First-principles data

isolated slab with 8 metal-atom layers built from bulk ferroelectric Pca21 Hf$_{0.5}$Zr$_{0.5}$O$_2$ in the (011) orientation, [001] polar axis, Hf and Zr on alternating atomic planes, H$_2$O adsorbed on both surfaces at 3 per 37 Å² each; r2SCAN+rVV10 (remark: not checked against measurements); expansion (+) or contraction (−) of the 1–2 cation layer spacing relative to bulk (numbering starts at the face the polarization points toward) -8.0 %; expansion (+) or contraction (−) of the 2–3 cation layer spacing relative to bulk (numbering starts at the face the polarization points toward) 3.2 %; expansion (+) or contraction (−) of the 3–4 cation layer spacing relative to bulk (numbering starts at the face the polarization points toward) 0.5 %; expansion (+) or contraction (−) of the 4–5 cation layer spacing relative to bulk (numbering starts at the face the polarization points toward) 1.5 %; expansion (+) or contraction (−) of the 5–6 cation layer spacing relative to bulk (numbering starts at the face the polarization points toward) 0.1 %; expansion (+) or contraction (−) of the 6–7 cation layer spacing relative to bulk (numbering starts at the face the polarization points toward) -1.1 %
m-ZrO$_2$ (011) slab in vacuum (P21/c, 12 cation layers), clean slab; r2SCAN+rVV10 (remark: this method missed its lab check); percent change in the distance between cation planes 1 and 2 with respect to the bulk (counting inward from each surface and averaging the two) -17.1 %; percent change in the distance between cation planes 2 and 3 with respect to the bulk (counting inward from each surface and averaging the two) 5.8 %; percent change in the distance between cation planes 3 and 4 with respect to the bulk (counting inward from each surface and averaging the two) -2.8 %; percent change in the distance between cation planes 4 and 5 with respect to the bulk (counting inward from each surface and averaging the two) 0.9 %; percent change in the distance between cation planes 5 and 6 with respect to the bulk (counting inward from each surface and averaging the two) -0.7 %; percent change in the distance between cation planes 6 and 7 with respect to the bulk (counting inward from each surface and averaging the two) 0.2 %
a free-standing (010) film of 6 cation layers cut from polar orthorhombic (Pca21) HfO2, polar axis c, with 2 NH3 taken up on each face per 26 Å² cell; r2SCAN+rVV10 (remark: not checked against measurements); percent change in the distance between cation planes 1 and 2 with respect to the bulk (counting inward from each surface and averaging the two) -1.8 %; percent change in the distance between cation planes 2 and 3 with respect to the bulk (counting inward from each surface and averaging the two) 0.1 %; percent change in the distance between cation planes 3 and 4 with respect to the bulk (counting inward from each surface and averaging the two) -0.4 %